First-principles data

When Ga2AlPBi2 in Imm2, orthorhombic is calculated with GGA-PBEsol, the calculated E_gap is 0.0 eV.

We ran HSE06 hybrid DFT on CaAu5 in F-43m, cubic and found that its atomic volume is 20 Å³/atom.